Calculated properties

- HfS3 (P2_1/m, no. 11), nanosheet, 2-layer slab: r2SCAN+D3(BJ) ⟨dNN⟩ 2.322 Å, vertical height h between the lowest and highest atoms 14.76 Å, average spacing between neighboring layers 8.902 Å
- MoSTe (P-3m1), sheet, 2 layers: PBE+D3(BJ) ⟨dNN⟩ 2.518 Å, vertical height h between the lowest and highest atoms 10.08 Å, average spacing between neighboring layers 6.829 Å
- Ca2CuO2Cl2 (100) surface (I4/mmm, no. 139), 5.7-Å-thick slab: PBEsol ⟨dNN⟩ 2.281 Å, film thickness t from the outermost nuclear positions 4.001 Å, min. internuclear distance 1.904 Å
- NbW2Mo3 (010) surface (Cmm2, no. 35), 9.0-Å-thick slab: PBE ⟨dNN⟩ 2.697 Å, film thickness t from the outermost nuclear positions 6.894 Å, min. internuclear distance 2.659 Å
- SnGeS2 (Cm), (010) surface, 5.9 Å film: PBEsol ⟨dNN⟩ 2.426 Å, film thickness t from the outermost nuclear positions 3.913 Å, min. internuclear distance 2.194 Å
- Co3NiB2 (Fmm2), (110) surface, 3.6 Å film: PBE ⟨dNN⟩ 1.957 Å, film thickness t from the outermost nuclear positions 2.446 Å, min. internuclear distance 1.834 Å
- FeAl (Pm-3m), (110) surface, 8.3 Å film: PBEsol ⟨dNN⟩ 2.473 Å, film thickness t from the outermost nuclear positions 6.520 Å, min. internuclear distance 2.456 Å
- Ru2CoAl3 (100) surface (Cmmm, no. 65), 4.1-Å-thick slab: PBEsol ⟨dNN⟩ 2.423 Å, film thickness t from the outermost nuclear positions 2.736 Å, min. internuclear distance 2.420 Å
- zinc-blende CuCl (F-43m), (110) surface, 7.7 Å film: PBE (remark: doubtful: the cells may differ in a second way, such as a distortion that only some of them made, so their differences needn't come from the stated change) ⟨dNN⟩ 2.214 Å, film thickness t from the outermost nuclear positions 6.398 Å, min. internuclear distance 2.195 Å
- SrRuO3 (Pnma), (001) surface, 5.6 Å film: PBE ⟨dNN⟩ 2.035 Å, film thickness t from the outermost nuclear positions 4.907 Å, min. internuclear distance 1.851 Å
- brizziite (NaSbO3), (11-20) slab, 10.7-Å-thick slab: r2SCAN ⟨dNN⟩ 2.028 Å, film thickness t from the outermost nuclear positions 10.31 Å, min. internuclear distance 1.853 Å
- galena (PbS), (001) slab, 8.8-Å-thick slab: LDA ⟨dNN⟩ 2.825 Å, film thickness t from the outermost nuclear positions 5.668 Å, min. internuclear distance 2.816 Å